DFT results

formula; case; functional; Bader charge of one O atom 2.1 Å from the defect center [e]; Bader charge of one O atom 2.2 Å from the defect center [e]; Bader charge of one O atom 2.3 Å from the defect center [e]; mean QTAIM charge q(O) of 2 atoms 2.5 Å from the centre of the defect [e]; mean QTAIM charge q(O) of 2 atoms 2.6 Å from the centre of the defect [e]; Bader charge of one Hf atom 3.3 Å from the defect center [e]
m-HfO2; tin atom occupying a hafnium lattice site (Sn_Hf), charge state -2; DFT-r2SCAN; -1.30; -1.29; -1.30; -1.33; -1.34; 2.62